When the 119Sn Mössbauer spectrum of Li2Mg2RuPdSn2 (space group P-4m2, tetragonal) is calculated with r2SCAN meta-GGA, the isomer shift against CaSnO3 or SnO2 (Sn) is 1.54 mm/s, the quadrupole splitting (Sn) is 0.66 mm/s, the field gradient Vzz (Sn) is -7.27 ×10²¹ V/m² and the field gradient's asymmetry (Sn) is 0.78.
We ran r2SCAN meta-GGA on the 119Sn Mössbauer spectrum of CuPtSnS4 (space group Imma, orthorhombic) and found that its isomer shift against CaSnO3 or SnO2 (Sn) is 1.50 mm/s, its quadrupole splitting (Sn) is 0.46 mm/s, its field gradient Vzz (Sn) is -5.56 ×10²¹ V/m² and its field gradient's asymmetry (Sn) is 0.10.
When the 119Sn Mössbauer spectrum of NiPt3Sn (space group Pnma, orthorhombic) is calculated with r2SCAN meta-GGA, the isomer shift against CaSnO3 or SnO2 (Sn) is 1.32 mm/s, the quadrupole splitting (Sn) is 0.38 mm/s, the field gradient Vzz (Sn) is -4.59 ×10²¹ V/m² and the field gradient's asymmetry (Sn) is 0.22.
We ran r2SCAN meta-GGA on the 119Sn Mössbauer spectrum of NbCr4Sn (space group F-43m) and found that its isomer shift against CaSnO3 or SnO2 (Sn) is 1.11 mm/s and its quadrupole splitting (Sn) is 0.00 mm/s.
When the 119Sn Mössbauer spectrum of MgIr4Zn2Sn (space group P4/mmm) is calculated with r2SCAN meta-GGA, the isomer shift against CaSnO3 or SnO2 (Sn) is 1.04 mm/s, the quadrupole splitting (Sn) is -0.13 mm/s, the field gradient Vzz (Sn) is 1.54 ×10²¹ V/m² and the field gradient's asymmetry (Sn) is 0.00.
We ran r2SCAN meta-GGA on the 119Sn Mössbauer spectrum of rock-salt tin monoarsenide (space group Fm-3m, cubic) and found that its isomer shift against CaSnO3 or SnO2 (Sn) is 2.53 mm/s and its quadrupole splitting (Sn) is 0.00 mm/s.
When the 119Sn Mössbauer spectrum of ZrCuZnSn (space group Pmmm, orthorhombic) is calculated with r2SCAN meta-GGA, the isomer shift against CaSnO3 or SnO2 (Sn) is 1.77 mm/s, the quadrupole splitting (Sn) is -1.69 mm/s, the field gradient Vzz (Sn) is 20.3 ×10²¹ V/m² and the field gradient's asymmetry (Sn) is 0.18.
When the 119Sn Mössbauer spectrum of Mg3RhSn2 (space group Immm) is calculated with r2SCAN meta-GGA, the isomer shift against CaSnO3 or SnO2 (Sn) is 1.93 mm/s, the quadrupole splitting (Sn) is 0.40 mm/s, the field gradient Vzz (Sn) is -4.37 ×10²¹ V/m² and the field gradient's asymmetry (Sn) is 0.80.
When the 119Sn Mössbauer spectrum of Sc2Pt4AlSn (space group Amm2, orthorhombic) is calculated with r2SCAN meta-GGA, the isomer shift against CaSnO3 or SnO2 (Sn) is 1.59 mm/s, the quadrupole splitting (Sn) is -1.25 mm/s, the field gradient Vzz (Sn) is 14.9 ×10²¹ V/m² and the field gradient's asymmetry (Sn) is 0.21.
When the 119Sn Mössbauer spectrum of Pd14SnTe (space group P4/mmm, tetragonal) is calculated with r2SCAN meta-GGA, the isomer shift against CaSnO3 or SnO2 (Sn) is 1.48 mm/s, the quadrupole splitting (Sn) is 0.30 mm/s, the field gradient Vzz (Sn) is -3.57 ×10²¹ V/m² and the field gradient's asymmetry (Sn) is 0.00.
When the 119Sn Mössbauer spectrum of Pd9GaSn2 (space group P4/mmm, tetragonal) is calculated with r2SCAN meta-GGA, the isomer shift against CaSnO3 or SnO2 (Sn) is 1.67 mm/s, the quadrupole splitting (Sn) is -0.02 mm/s, the field gradient Vzz (Sn) is 0.21 ×10²¹ V/m² and the field gradient's asymmetry (Sn) is 0.00.
We ran r2SCAN meta-GGA on the 119Sn Mössbauer spectrum of La5Sn2Bi (space group I4/mcm, tetragonal) and found that its isomer shift against CaSnO3 or SnO2 (Sn) is 1.93 mm/s, its quadrupole splitting (Sn) is -0.97 mm/s, its field gradient Vzz (Sn) is 10.4 ×10²¹ V/m² and its field gradient's asymmetry (Sn) is 0.92.
When the 119Sn Mössbauer spectrum of Mg6SnBi2 (space group Immm) is calculated with r2SCAN+rVV10, the isomer shift against CaSnO3 or SnO2 (Sn) is 1.82 mm/s, the quadrupole splitting (Sn) is -0.89 mm/s, the field gradient Vzz (Sn) is 10.3 ×10²¹ V/m² and the field gradient's asymmetry (Sn) is 0.51.
We ran r2SCAN meta-GGA on the 119Sn Mössbauer spectrum of HfTiSnO6 (space group P42nm) and found that its isomer shift against CaSnO3 or SnO2 (Sn) is 0.05 mm/s, its quadrupole splitting (Sn) is 0.37 mm/s, its field gradient Vzz (Sn) is -4.46 ×10²¹ V/m² and its field gradient's asymmetry (Sn) is 0.26.
When the 119Sn Mössbauer spectrum of Au3Sn2Si (space group C2/c, monoclinic) is calculated with r2SCAN meta-GGA, the isomer shift against CaSnO3 or SnO2 (Sn) is 2.35 mm/s, the quadrupole splitting (Sn) is 1.01 mm/s, the field gradient Vzz (Sn) is -12.1 ×10²¹ V/m² and the field gradient's asymmetry (Sn) is 0.19.
When the 119Sn Mössbauer spectrum of NiRhPdSn (space group I-4m2) is calculated with r2SCAN meta-GGA, the isomer shift against CaSnO3 or SnO2 (Sn) is 1.36 mm/s, the quadrupole splitting (Sn) is 0.36 mm/s, the field gradient Vzz (Sn) is -4.28 ×10²¹ V/m² and the field gradient's asymmetry (Sn) is 0.19.
We ran r2SCAN meta-GGA on the 119Sn Mössbauer spectrum of Li2ZnSnO4 (space group Pc, monoclinic) and found that its isomer shift against CaSnO3 or SnO2 (Sn) is 0.58 mm/s, its quadrupole splitting (Sn) is 0.26 mm/s, its field gradient Vzz (Sn) is -2.90 ×10²¹ V/m² and its field gradient's asymmetry (Sn) is 0.73.
When the 119Sn Mössbauer spectrum of Li2SnVBr6 (space group R3) is calculated with r2SCAN+rVV10, the isomer shift against CaSnO3 or SnO2 (Sn) is 4.23 mm/s, the quadrupole splitting (Sn) is -0.05 mm/s, the field gradient Vzz (Sn) is 0.56 ×10²¹ V/m² and the field gradient's asymmetry (Sn) is 0.00.
When the 119Sn Mössbauer spectrum of UNi4Sn (space group F-43m) is calculated with r2SCAN meta-GGA, the isomer shift against CaSnO3 or SnO2 (Sn) is 1.72 mm/s, the quadrupole splitting (Sn) is -0.11 mm/s, the field gradient Vzz (Sn) is 1.28 ×10²¹ V/m² and the field gradient's asymmetry (Sn) is 0.00.
When the 119Sn Mössbauer spectrum of CoGaSn (space group I4/mmm) is calculated with r2SCAN meta-GGA, the isomer shift against CaSnO3 or SnO2 (Sn) is 1.95 mm/s, the quadrupole splitting (Sn) is 0.90 mm/s, the field gradient Vzz (Sn) is -10.9 ×10²¹ V/m² and the field gradient's asymmetry (Sn) is 0.00.
When the 119Sn Mössbauer spectrum of Y3IrPtAl2Sn2 (space group Amm2) is calculated with r2SCAN meta-GGA, the isomer shift against CaSnO3 or SnO2 (Sn) is 1.80 mm/s, the quadrupole splitting (Sn) is 1.23 mm/s, the field gradient Vzz (Sn) is -14.6 ×10²¹ V/m² and the field gradient's asymmetry (Sn) is 0.27.
We ran r2SCAN+rVV10 on the 119Sn Mössbauer spectrum of Rb3SnBiSb2 (space group Cm, monoclinic) and found that its isomer shift against CaSnO3 or SnO2 (Sn) is 2.41 mm/s, its quadrupole splitting (Sn) is 1.24 mm/s, its field gradient Vzz (Sn) is -14.7 ×10²¹ V/m² and its field gradient's asymmetry (Sn) is 0.35.
We ran r2SCAN meta-GGA on the 119Sn Mössbauer spectrum of simple cubic elemental tin and found that its isomer shift against CaSnO3 or SnO2 (Sn) is 2.44 mm/s and its quadrupole splitting (Sn) is 0.00 mm/s.
When the 119Sn Mössbauer spectrum of Ba3SnO (space group Imma, orthorhombic) is calculated with r2SCAN+rVV10, the isomer shift against CaSnO3 or SnO2 (Sn) is 1.83 mm/s, the quadrupole splitting (Sn) is -0.01 mm/s, the field gradient Vzz (Sn) is 0.135 ×10²¹ V/m² and the field gradient's asymmetry (Sn) is 0.93.